Computed values

According to HSE06, LiCuClBr(11-20) surface in No. 156 (t_film = 7.8 Å) has an E_vac − E_CBM of 2.39 eV.

According to PBEsol, NaSnN(11-20) surface in No. 186 (t_film = 8.3 Å) has an E_vac − E_CBM of 2.85 eV.

At the PBE level, In6AsP2Sb3(10-10) surface in No. 157 (t_film = 13.4 Å) shows an E_vac − E_CBM of 4.24 eV.

According to PBE, the (11-20) facet of cesium monoxide (Cs2O) in No. 166 (t_film = 4.3 Å) has an E_vac − E_CBM of 1.35 eV. In experiments on Cs2O (R-3m), the electron affinity is 0.6 eV (approximate).

At the PBEsol level, β-BaZn2As2(101) surface (t_film = 3.9 Å) shows an E_vac − E_CBM of 3.41 eV.

At the PBE+D3(BJ) level, a two-dimensional crystal of SbGaSe2Te in No. 160 (1-layer slab) (remark: doubtful) shows an E_vac − E_CBM of 4.31 eV.

At the r²SCAN level, the (001) facet of galena (lead sulphide) in No. 225 (t_film = 9.0 Å) shows an E_vac − E_CBM of 3.33 eV. Experiment gives PbS (Fm-3m) an electron affinity of 4.6 eV (300 K).

According to PBE, Mg3ZnO4(110) surface in No. 123 (t_film = 8.5 Å) has an E_vac − E_CBM of 2.54 eV.